Formula & Symmetry & Method & Result & expt. \\
\hline
Tl3SrBr5 & P4_1, tetragonal & r²SCAN+rVV10 & total magnetic moment per atom 0.0 Bohr magnetons per atom & - \\
ordered Cs0.2Li0.8F & F-43m, cubic & HSE06 & formation energy per atom -2.8 eV/atom & - \\
RbBiSnSe3 & R3m, rhombohedral & r²SCAN+rVV10 & crystal density 5.93 g cm⁻³; E_coh per atom 3.23 eV/atom & - \\
BiTeI & P3m1, trigonal & r²SCAN & computed E_gap 1.6 eV & optical gap = 0.39 eV (295 K, absorption) \\
LuWO4Cl & P-1 & r²SCAN & crystal density 6.41 g cm⁻³; E_compound − E_competing phases -20 meV per atom; E_coh per atom 6.33 eV/atom & - \\
MnFeCoAs & I4_1/amd, tetragonal & r²SCAN & degree of spin polarisation of a current flowing in the best direction 32 %; largest altermagnetic band splitting 0.55 eV; avg. altermagnetic splitting ΔE_avg 0.095 eV; altermagnetic (AM) stabilisation energy ΔE = min(E_non-AM) − min(EAM) 8.4 meV per magnetic atom & - \\
YNiSnH & Pnma, orthorhombic & PBE & volume 16 Å^3/atom & - \\
CsRbKP & F-43m & r²SCAN & total magnetic moment per atom 0.0 Bohr magnetons per atom & - \\
Ti3Co4Si3 & P3m1, trigonal & r²SCAN & formation energy per atom -0.7 eV/atom & - \\
LiSrAs & Pnma, orthorhombic & DD-r²SCANH with spin-orbit coupling & computed E_gap 2.0 eV & - \\
Na2C2 & C2/m, monoclinic & r²SCAN & total magnetic moment per atom 0.0 Bohr magnetons per atom & - \\
AgMnCrF6 & R3, rhombohedral & PBE & total magnetic moment per atom 0.9 Bohr magnetons per atom & - \\